{"compound": "amorphous SiO2 with 4.1 OH/nm²", "system": "reaction O-[C5H15N2Si]* + MoO2Cl2 → O-MoOCl2(O[C5H15N2Si])* at a full inhibitor layer of tris(dimethylamino)(methyl)silane (bound by SiMe(NMe2)3 + H* → SiC5H15N2* + C2H7N; 1.4 per nm²), less one molecule per cell,, 1.45 nm² cell", "method": "r2SCAN+rVV10", "remark": "not checked against measurements; one patch of a glass that a learned potential made; the slab has a lower form", "transition-state energy (relative to the separated reactants) [eV]": 1.23, "activation barrier (from the adsorbed state) [eV]": 2.15, "reaction energy (from the separated reactants to the adsorbed products) [eV]": -0.24}